Formula & Space group & Theory & Result & experiment \\
\hline
KNiO$_{2}$ & Pbca & r2SCAN+U & crystal density 3.63 g/cm3; E$_{compound}$ − E$_{competing}$ phases 65 meV/atom & - \\
TaMoAs$_{2}$ & P-6m2 & r²SCAN & crystal density 10.58 g/cm3; E$_{compound}$ − E$_{competing}$ phases 65 meV/atom; cohesive energy 5.22 eV/atom; density of states at the Fermi level 0.54 per eV per atom & - \\
MoZn2 & P63/mmc & GGA-PBEsol & crystal density 9.32 g/cm3; density of states at the Fermi level 0.47 per eV per atom & - \\
In$_{2}$Te$_{3}$Se$_{2}$ & Cm & r2SCAN+rVV10 & crystal density 5.78 g/cm3; E$_{compound}$ − E$_{competing}$ phases 35 meV/atom; cohesive energy 2.99 eV/atom & - \\
MnPd$_{6}$Tl & I4mm & r²SCAN & crystal density 11.83 g/cm3; E$_{compound}$ − E$_{competing}$ phases 14 meV/atom; cohesive energy 4.02 eV/atom; density of states at the Fermi level 0.67 per eV per atom & - \\
YIn7N8 & P3m1 & r2SCAN+rVV10 & crystal density 6.61 g/cm3; E$_{compound}$ − E$_{competing}$ phases 43 meV/atom; cohesive energy 4.17 eV/atom & - \\
ErNbRu2 & Fm-3m & r²SCAN & crystal density 11.29 g/cm3; E$_{compound}$ − E$_{competing}$ phases 39 meV/atom; density of states at the Fermi level 0.16 per eV per atom & - \\
beta-BiFeO$_{3}$ & - & r2SCAN+U & crystal density 8.64 g/cm3; E$_{compound}$ − E$_{competing}$ phases 23 meV/atom & BiFeO3 (R3c): density 8.37 g/cm³ \\
HfN & P6$_{3}$/mmc & GGA-PBEsol & crystal density 14.01 g/cm3; E$_{compound}$ − E$_{competing}$ phases 17 meV/atom; density of states at the Fermi level 0.22 per eV per atom & HfN (Fm-3m): density 14 g/cm³ \\
Ca7MgPd & F-43m & r²SCAN & crystal density 2.01 g/cm3; E$_{compound}$ − E$_{competing}$ phases 69 meV/atom; cohesive energy 2.41 eV/atom; density of states at the Fermi level 0.82 per eV per atom & - \\
Au$_{2}$SnSb & P-6m2 & r²SCAN & crystal density 11.22 g/cm3; E$_{compound}$ − E$_{competing}$ phases 21 meV/atom; cohesive energy 3.23 eV/atom; density of states at the Fermi level 0.41 per eV per atom & - \\
paracostibite CoSbS & - & r²SCAN & crystal density 7.01 g/cm3; E$_{compound}$ − E$_{competing}$ phases -7 meV/atom; cohesive energy 3.78 eV/atom & density 6.9 g/cm³ (parastibite, orthorhombic) \\
TaNiOs & Pnma & r²SCAN & crystal density 16.85 g/cm3; E$_{compound}$ − E$_{competing}$ phases 108 meV/atom; cohesive energy 7.18 eV/atom; density of states at the Fermi level 0.70 per eV per atom & - \\
TlCuZrTe$_{3}$ & Cmcm & r²SCAN & crystal density 7.12 g/cm3; cohesive energy 3.77 eV/atom; density of states at the Fermi level 0.032 per eV per atom & - \\
RbKCa$_{2}$W$_{2}$Re$_{2}$O$_{16}$ & P2 & r²SCAN & crystal density 5.59 g/cm3; E$_{compound}$ − E$_{competing}$ phases 29 meV/atom; cohesive energy 5.86 eV/atom & - \\
beta-Sr$_{2}$VO$_{4}$ & - & r2SCAN+U & crystal density 4.67 g/cm3; E$_{compound}$ − E$_{competing}$ phases 8 meV/atom & - \\
HfSe & R-3m & rev-vdW-DF2 & crystal density 9.04 g/cm3; E$_{compound}$ − E$_{competing}$ phases 437 meV/atom; density of states at the Fermi level 0.95 per eV per atom & - \\
RbGeF$_{3}$ & Pna2$_{1}$ & r²SCAN & crystal density 3.65 g/cm3; E$_{compound}$ − E$_{competing}$ phases 73 meV/atom; cohesive energy 4.08 eV/atom & - \\
(H3O)Mn7FeO16 & P1 & r2SCAN+U & crystal density 4.31 g/cm3; E$_{compound}$ − E$_{competing}$ phases 19 meV/atom & - \\
Tl$_{2}$S & P-3m1 & vdW-DF-cx & crystal density 8.25 g/cm3; E$_{compound}$ − E$_{competing}$ phases 15 meV/atom; density of states at the Fermi level 0.08 per eV per atom & Tl2S (R-3): density 8.39 g/cm³ (298 K) \\
LiMgCuSn & F-43m & HSE & crystal density 5.30 g/cm3 & - \\
HfZrAlSi & Amm2 & GGA-PBEsol & crystal density 7.48 g/cm3; E$_{compound}$ − E$_{competing}$ phases 58 meV/atom; density of states at the Fermi level 0.50 per eV per atom & - \\
CsVW2N6 & I41/a & r²SCAN & crystal density 5.24 g/cm3; E$_{compound}$ − E$_{competing}$ phases 52 meV/atom; cohesive energy 5.62 eV/atom & - \\
SrSc2O4 & Pnma & SCAN & crystal density 4.63 g/cm3 & density 4.59 g/cm³ \\